Computed values

Q: What does DFT-r2SCAN give for the MnRhZn$_{6}$ (331) surface [Fm-3m]?
A: The E$_{surf}$ is 1.31 J m⁻².

Task: estimate the TASK result for Mg4ZnSe5 [R3m].
Answer: computed electronic band gap 3.54 eV

Q: What does DFT-HSE06 give for HgZn$_{3}$S$_{4}$ [Pmn2$_{1}$]?
A: The computed electronic band gap is 2.41 eV.

Task: estimate the G₀W₀@r2SCAN (with r2SCAN's spin-orbit coupling added) result for M'-LuTaO$_{4}$ [P2/c].
Answer: computed lowest direct energy gap at the G0W0 level including spin–orbit interaction 6.57 eV and computed G₀W₀+SOC gap difference E$_{g}$(direct) − E$_{g}$(fundamental) 0.32 eV

Q: What does DFT-r2SCAN give for the YMg$_{2}$Au$_{3}$ (10-13) surface [P-3m1]?
A: The vacuum work function is 3.72 eV.

Q: What does rev-vdW-DF2 give for BiSbTe$_{2}$S [R3m]?
A: The magnetization M is 0.00 μB per atom.

Task: estimate the DFT-r2SCAN result for PbGeO$_{3}$ [R-3].
Answer: enthalpy of formation -1.65 eV/atom

Q: What does optB86b-vdW give for InSn$_{2}$Te$_{3}$ [P-3m1]?
A: The density ρ is 6.47 g/cm^3, the energy relative to the most stable decomposition products is 9 meV/atom and the density of states at the Fermi energy is 0.43 per eV per atom.

Q: What does r2SCAN+rVV10 give for Ga2GeSe [P-4m2]?
A: The magnetization M is 0.00 μB per atom.

Q: What does DFT-HSE06 give for SrNb6O16 [Cm]?
A: The enthalpy of formation is -2.82 eV/atom.

Task: estimate the DFT-r2SCAN result for TiIr$_{3}$Al$_{2}$ [P4/mmm].
Answer: modulus of rigidity (G) 123 GPa and elastic modulus (E) 318 GPa

Q: What does r2SCAN+rVV10 give for Mg$_{2}$Si$_{3}$O$_{8}$ [C2/m]?
A: The enthalpy of formation is -3.00 eV/atom.

Q: What does Meep, on r2SCAN with the gap of HSE06 give for Ba2SrZn2P4 [C2/m]?
A: The ER of the wire-grid polarizer (WGP) at 193 nm is 19.7 dB and the WGP transmission T (λ = 193 nm) is 29 %.

Q: What does linear response in r2SCAN give for Zr3AlN [Cmcm]?
A: The electron-phonon coupling constant is 0.38.

Task: estimate the rev-vdW-DF2 result for Zr$_{3}$Te$_{4}$S$_{2}$ [C2/m].
Answer: magnetization M 0.00 μB per atom

Q: What does DFT-r2SCAN give for V$_{2}$Ru$_{2}$Ge [R-3m]?
A: The magnetization M is 0.00 μB per atom.

Task: estimate the r2SCAN+rVV10 result for β1-Ni$_{3}$Si.
Answer: magnetization M 0.00 μB per atom

Q: What does DFT-r2SCAN give for FeB-type MnB [Pnma]?
A: The density ρ is 6.55 g/cm^3, the energy relative to the most stable decomposition products is -80 meV/atom, the E$_{coh}$ is 5.16 eV/atom and the density of states at the Fermi energy is 0.20 per eV per atom.
Experimentally, MnB (Pnma) has a density of 6.2 g/cm³ (288 K).

Task: estimate the the Boltzmann equation for a metal (r2SCAN, scaled by Ziman's formula, with PBEsol's spin-orbit correction) result for BaAgInSn$_{2}$ [I4mm].
Answer: phonon-limited resistivity at 77 K from the Ziman formula (r2SCAN, including any spin-orbit correction) 5.13 uOhm cm

Task: estimate the DFT-r2SCAN result for SiN$_{2}$ [Pa-3].
Answer: phononic thermal conductivity κ$_{ph}$ parallel to the crystallographic a axis at room temperature from the BTE at the r2SCAN level 216.65 W m⁻¹ K⁻¹, b-axis lattice thermal conductivity at room temperature from the Boltzmann transport equation with r2SCAN 216.65 W m⁻¹ K⁻¹, r2SCAN BTE lattice thermal conductivity along c at room temperature 216.65 W m⁻¹ K⁻¹, cutoff MFP giving half of the total lattice thermal conductivity at room temperature by the BTE with the r2SCAN meta-GGA 181.8 nm, κ$_{L}$ (avg., isotopically pure, 300 K, r2SCAN-BTE) 234.74 W m⁻¹ K⁻¹ and proportion of heat-carrying phonon scattering due to four-phonon interactions in an r2SCAN BTE calculation at room temperature 2.0 %

Task: estimate the G₀W₀@r2SCAN result for A15 Zr$_{3}$Au [Pm-3n].
Answer: G0W0 quasiparticle lifetime of electrons 2 eV above the Fermi level 3.9 fs, inelastic mean free path of electrons at 2 eV from one-shot GW 1.4 nm, inelastic mean free path of electrons at 5 eV from one-shot GW 0.42 nm, hot-hole lifetime at 2 eV (G0W0) 2.2 fs and G0W0 hole inelastic mean free path at 2 eV 0.7 nm

Q: What does DFT-r2SCAN give for HgCd$_{5}$O$_{6}$ [C2/m]?
A: The volume is 13.2 Å³/atom.

Q: What does DFT-r2SCAN give for SrCaSi [Pnma]?
A: The phononic thermal conductivity κ$_{ph}$ parallel to the crystallographic a axis at room temperature from the BTE at the r2SCAN level is 2.33 W m⁻¹ K⁻¹, the b-axis lattice thermal conductivity at room temperature from the Boltzmann transport equation with r2SCAN is 2.57 W m⁻¹ K⁻¹, the r2SCAN BTE lattice thermal conductivity along c at room temperature is 2.49 W m⁻¹ K⁻¹, the cutoff MFP giving half of the total lattice thermal conductivity at room temperature by the BTE with the r2SCAN meta-GGA is 32.9 nm, the κ$_{L}$ (avg., isotopically pure, 300 K, r2SCAN-BTE) is 2.48 W m⁻¹ K⁻¹ and the proportion of heat-carrying phonon scattering due to four-phonon interactions in an r2SCAN BTE calculation at room temperature is 8.0 %.

Task: estimate the DFT-r2SCAN result for TbScAgGa$_{3}$ [P3m1].
Answer: spectral width of the hyperbolic region 0.04 eV, chroma 5, lightness index L* 80.6, colour coordinate a* -1, b* color value (+ yellow, − blue) 4 and plasma energy (minimum over polarisation directions) 1.57 eV